Simulation summary

* Mo2MnAlGe5 [C2], double counting: fixed, bands: pbesol, kelvin: 600: PBEsol+DMFT at 600 K with a fixed double counting, paramagnetic DMFT-calculated electronic gap of the paramagnet 0.0 eV, largest persistent on-site moment along one axis in the paramagnetic DMFT solution 0.40 μB, largest unscreened (instantaneous) local moment along one axis within DMFT 2.01 μB
* Y2Sc3Ni3 [C2/m]: r²SCAN density ρ 5.00 g cm⁻³, energy relative to competing phases 82 meV atom⁻¹, cohesive energy E_c 4.55 eV per atom, electronic DOS g(E_F) 0.89 per eV per atom
* NiO [P63/mmc], (20-21) surface: r2SCAN+U (remark: may be polar) surface energy σ 1.8 J/m2
* Co3NiPt5 (001) [Cmcm]: r²SCAN work function Φ 5.1 eV
* Fe2O3 [C2/m]: r2SCAN+U+rVV10 ΔE_f -1.7 eV per atom; vs experiment: Fe2O3 (hematite, R-3c): formation enthalpy = -196.8 kcal/mol (298 K)
* Ce2Fe3Ni [R-3m]: r2SCAN+rVV10 magnetic moment per atom 0.0 Bohr magnetons per atom
* YScZrO5 [P-1]: r²SCAN ΔE_f -3.8 eV per atom
* ScGaHfO5 [P-1]: r²SCAN volume per atom 13 Å3/atom
* La4AsO2 [P-3]: r2SCAN+rVV10 density ρ 6.56 g cm⁻³, energy relative to competing phases 56 meV atom⁻¹, cohesive energy E_c 5.92 eV per atom, electronic DOS g(E_F) 0.41 per eV per atom
* CuRh(SO4)2 [C2/m]: r²SCAN bulk modulus K 64 GPa
* BeSc2SiO6 [P2_1/c]: r²SCAN density ρ 4.32 g cm⁻³, energy relative to competing phases 202 meV atom⁻¹, cohesive energy E_c 6.61 eV per atom
* Li2SiTeO6 [R3]: diffusion Monte Carlo on cohesion (with LDA's fixed nodes) E_coh (DMC) 4.67 eV per atom
* Co3MnSe4 [P2/m]: r2SCAN+rVV10 ΔE_f -0.4 eV per atom
* Ti3Cu3Sb4 [Cmcm]: r2SCAN+rVV10 density ρ 7.37 g cm⁻³, energy relative to competing phases 132 meV atom⁻¹, cohesive energy E_c 4.07 eV per atom, electronic DOS g(E_F) 0.58 per eV per atom
* MnSi2B2O8 [P-3]: r2SCAN+U modulus of rigidity (G) 74 GPa, elastic modulus (E) 192 GPa
* YRuGaSb3 [P4/nmm], treated as non-magnetic: r2SCAN+rVV10 volume per atom 23 Å3/atom